Calculated properties

Ag2BaF8Ti (P2/m, monoclinic), conduction electrons by r²SCAN with spin–orbit coupling (remark: The electrons are so heavy that they may hop rather than move in bands, which the calculation assumes) → 600 K Seebeck coefficient when doped to 1e+18 carriers per cubic centimeter -796 μV K⁻¹, 600 K Seebeck coefficient when doped to 1e+19 carriers per cubic centimeter -597 μV K⁻¹, 600 K Seebeck coefficient when doped to 1e+20 carriers per cubic centimeter -399 μV K⁻¹, 600 K Seebeck coefficient when doped to 1e+21 carriers per cubic centimeter -204 μV K⁻¹
SrS2 (I4/mcm), at 600 K by r2SCAN meta-GGA → frequency below which phonons contribute 50% of κL in 100 nm grains 81 cm⁻¹, frequency below which phonons contribute 90% of κL in 100 nm grains 151 cm⁻¹
O6RhSr3Tb (R-3c, rhombohedral), T/K = 300 by r2SCAN meta-GGA → cubic-to-harmonic force ratio in percent at classical thermal displacements 15, 100 × τ_4ph⁻¹/τ_total⁻¹ for heat-carrying modes 5, percentage contribution of tunneling to thermal conductivity 8
In2Mg3Se6 (R3, rhombohedral) by r²SCAN and r²SCAN+rVV10 → refractive index for light polarized perpendicular to the c axis 2.310, refractive index nc (E ∥ c) 2.302
CaNi3(P2O7)2 (P21/c) by r²SCAN+U → calculated bandgap 4.28 eV
BaSr4Te5 (I4/mmm) by r²SCAN with spin–orbit coupling → Seebeck coefficient S of the undoped material at 900 K -271 μV K⁻¹
Co3(BO3)2 (Pnnm), at 600 K by r²SCAN+U → median mean free path of heat carriers 12 nm, median speed of heat-carrying phonons 3.5 km/s, median τph (heat carriers) 3.0 ps
Sn3TeSeS (P21/m), electrons by HSE06 with spin–orbit coupling → 300 K Seebeck coefficient when doped to 1e+18 carriers per cubic centimeter -334 μV K⁻¹, 300 K Seebeck coefficient when doped to 1e+19 carriers per cubic centimeter -152 μV K⁻¹, 300 K Seebeck coefficient when doped to 1e+20 carriers per cubic centimeter -44 μV K⁻¹